Simulation summary

Task: estimate the DFT (PBEsol) result for a hexagonal close-packed palladium(101̄0) slab (slab thickness = 9.4 Å).
Answer: work function 5.28 eV
In the lab, Pd (Fm-3m) shows a work function of 5 eV (photoelectric).

Task: estimate the DFT (LDA) result for Ni₂Fe₃ [P4/mmm].
Answer: density of states within about 0.4 eV of the Fermi energy 0.783 states/eV per atom, spin polarisation near the Fermi level -31.11 % and largest atomic spin magnetic moment 2.663 μ_B
As measured, Fe0.6Ni0.4 (alloy, Fm-3m) has an ordered moment of 2.44 μB (polycrystal, for Fe, 298 K, disordered, neutron scattering).

Q: What does PW91 give for a BiPd₂Sb(112̄0) slab [P6̄m2] (slab thickness = 6.3 Å)?
A: The work function is 4.40 eV.

Task: estimate the PET-OMat-S (machine-learned potential) result for neutral interstitial N in TiZr₃N₂ [Amm2] (24-atom supercell, referenced to the pure elements).
Answer: formation energy -2.73 eV

Task: estimate the DFT (PBE) result for Hg₄Zn₄S₄TeSe₃ [P3m1] (remark: doubtful: the gap is so narrow that the bands may be crossed or inverted).
Answer: calculated energy gap 0.09 eV

Q: What does DFT (PBEsol) give for NiO [Fm-3m] (remark: not the ground state)?
A: The density of states within about 0.4 eV of the Fermi energy is 0.939 states/eV per atom and the spin polarisation near the Fermi level is -13.31 %.

Q: What does PBE+D3(BJ) give for a neutral Cd vacancy defect in defect chalcopyrite cadmium gallium telluride (35-atom supercell, referenced to the pure elements) (remark: doubtful: it includes the strain energy of another functional's geometry)?
A: The formation energy is 1.93 eV.

Task: estimate the PBE+D3(BJ) result for a substitutional P impurity at the Se site (site 2 of 3) in Sn₂TiSe₆ [P3̄m1] (4.17% P doping).
Answer: calculated E_LUMO − E_HOMO 0.000 eV

Task: estimate the PBE+D3 result for a wurtzite copper hydride(101̄0) slab (slab thickness = 9.8 Å) (remark: doubtful: it includes the strain energy of another functional's geometry).
Answer: specific surface energy 1.06 J/m²

Q: What does DFT (LDA) give for a substitutional Bi impurity at the Sb site (next to 8 Cu and 4 Ni) in Cu₃Ni₃Sb₂ [P4̄m2] (1/8 substitution) (remark: doubtful: it includes the strain energy of another functional's geometry)?
A: The substitutional energy is 1.04 eV.

Task: estimate the SevenNet-0 (machine-learned potential) result for TiZrNO [R3m].
Answer: K_0 213 GPa

Q: What does PBEsol+D3(BJ) give for GaAlNa₂Si₄O₁₂ [C2]?
A: The directionally averaged hole effective mass (harmonic mean) is 5.214 mₑ.

Q: What does DFT (LDA) give for a sheet of CrSbS3 [P3m1] (3 layers)?
A: The density of states within about 0.2 eV of the Fermi energy is 0.474 states/eV per atom, the spin polarisation near the Fermi level is 78.56 % and the largest atomic spin magnetic moment is 2.648 μ_B.

Q: What does DFT (PBE) give for a Fe₂MoHfSb₂(112̄0) slab [R3m] (slab thickness = 8.4 Å) (remark: doubtful)?
A: The work function is 4.17 eV.

Q: What does HSE06@PBE give for the (010) surface of Ge2BiSbTe5 [Cm] (6.2 Å film) (remark: doubtful: differences from other cells or methods may come from unequal k-meshes, smearings or other settings)?
A: The calculated E_g^dir is 1.170 eV.

Q: What does r²SCAN+rVV10 give for a 2D form of BiSbSe₂Te [C2/m] (N = 2 layers)?
A: The valence band maximum below the vacuum level is 5.45 eV.

Q: What does DFT (PBE) give for tantalum pentoxide [Cmmm] (remark: doubtful: it includes the strain energy of another functional's geometry)?
A: The E_form is -2.83 eV per atom.
In experiments on Ta2O5 (phase not stated), the formation enthalpy is -2040 kJ/mol, or -3.02 eV/atom (298 K).

Task: estimate the DFT (PBE) result for a RuCo(110) slab [P4/mmm] (slab thickness = 3.6 Å).
Answer: density of states within about 0.2 eV of the Fermi energy 1.833 states/eV per atom and spin polarisation near the Fermi level -21.55 %

Q: What does DFT (PBE) give for an IrHfSi₂(100) slab [Pmn2₁] (slab thickness = 8.1 Å)?
A: The average nearest-neighbor distance is 2.497 Å, the slab thickness d between the centres of the outermost atoms is 6.449 Å and the min. internuclear distance is 2.322 Å.

Task: estimate the DFT (r2SCAN) result for a PdPtGe₂(100) slab [Pmn2₁] (slab thickness = 5.5 Å).
Answer: work function 4.64 eV

Task: estimate the r²SCAN+D3(BJ) result for BiSbTe₃ [P2₁/m].
Answer: a 7.517 Å, b-axis lattice constant 4.334 Å, unit-cell parameter c 10.71 Å, calculated density 6.979 g cm⁻³, average nearest-neighbor distance 3.018 Å and conventional unit cell angle β 103.4 deg

Task: estimate the vdW-DF-cx result for anatase-type tin dioxide [I4₁/amd].
Answer: calculated widest band gap in the vicinity of the Fermi level 1.446 eV and calculated E_LUMO − E_HOMO 1.446 eV
Measurements on SnO2 (rutile, P42/mnm) find a band gap of 3.62 eV (298 K).

Task: estimate the PET-OMAD-S (machine-learned potential) result for B₄SbAs₃ [P4̄3m].
Answer: E_form 0.12 eV per atom

Q: What does DFT (r2SCAN) give for an AuTeI(001) slab [P2₁/c] (slab thickness = 14.3 Å)?
A: The average nearest-neighbor distance is 2.647 Å, the slab thickness d between the centres of the outermost atoms is 14.47 Å and the min. internuclear distance is 2.568 Å.

Q: What does DFT (LDA) give for Ta₂Ba₃O₈ [R3̄m] (remark: doubtful: it includes the strain energy of another functional's geometry)?
A: The E_form is -3.25 eV per atom.

Q: What does PBE+SOC give for a substitutional Zr impurity at the Sc site in rocksalt scandium phosphide (25% Zr doping)?
A: The density of states within about 0.4 eV of the Fermi energy is 0.218 states/eV per atom.

Task: estimate the DFT (PBEsol) result for FeB-type titanium monosilicide.
Answer: density of states within about 0.4 eV of the Fermi energy 0.397 states/eV per atom

Q: What does DFT (PBEsol) give for the (11-20) surface of InGa2Al2Sb5 [R3m] (8.8 Å film)?
A: The average nearest-neighbor distance is 2.663 Å, the slab thickness d between the centres of the outermost atoms is 7.695 Å and the min. internuclear distance is 2.626 Å.

Task: estimate the PBE+D3(BJ) result for AlGaIn₂Se₆ [Cm].
Answer: volume 26.7 Å^3/atom

Q: What does LAK give for a substitutional Zr impurity at the W site (site 2 of 3) in MoW₇ [P4̄m2] (7.14% Zr doping)?
A: The density of states within about 0.4 eV of the Fermi energy is 0.462 states/eV per atom.

Task: estimate the DFT (PBE) result for the (110) surface of 3C-SiC [F-43m] (6.2 Å film, hydrogen-capped).
Answer: valence band maximum below the vacuum level 5.17 eV

Q: What does hybrid DFT (HSE06) give for a sheet of GaSe?
A: The E_vac − E_CBM is 3.21 eV.